Simulation summary

Crystal, Symmetry, System, Theory, Remark, Result
PdZrHfMg, "P4mm, #99", -, HISS, -, "near-Fermi-level density of states (DOS, window half-width ≈ 0.4 eV) 0.431 states/eV per atom"
Nb3Se4, "P63/m, #176", "substitutional Pd on the Nb site, 1 of 12 replaced", HSE06, -, "near-Fermi-level density of states (DOS, window half-width ≈ 0.4 eV) 0.271 states/eV per atom"
GaCu4Ge, "Imma, #74", -, HSE06, -, "near-Fermi-level density of states (DOS, window half-width ≈ 0.4 eV) 0.184 states/eV per atom"
aluminum orthoniobate (AlNbO4), "F-43m, #216", "substitutional N on the O site, 1 of 16 replaced", PBEsol, "doubtful: differences from other cells or methods may come from unequal k-meshes, smearings or other settings", max. atomic spin moment ms 0.586 μB
Zn4Pt2Sr, "P42/mnm, #136", -, SevenNet-l3i5 (machine-learned potential), -, lowest optical-branch frequency at the BZ center (negative for an imaginary mode) 33.10 cm^-1
lanthanum orthoniobate (LaNbO4), "P2/c, #13", -, HSE06, -, formation enthalpy -3.27 eV/atom
RhAl2Cu2, P4/m, -, HSE06, -, calculated bandgap 0.00 eV
Ac2SiI2, "C2/m, #12", -, rev-vdW-DF2, doubtful, hole effective mass mh* harmonically averaged over directions 0.390 m0
CoCaBaN2, "C2/m, #12", -, r2SCAN, -, total magnetic moment per atom 0.40 μB/atom
strontium dialuminate (SrAl4O7), "C2/c, #15", "substitutional P on the O site (site 4 of 4), 1 of 14 replaced", r2SCAN, -, total magnetic moment per cell 1 μB; max. atomic spin moment ms 0.398 μB
GaAlCu2SeTe3, "Cm, #8", -, N12, -, calculated bandgap 0.00 eV
GaSrN (100), "P4/nmm, #129", thickness t = 13.2 Å, PBEsol, -, electron work function 2.84 eV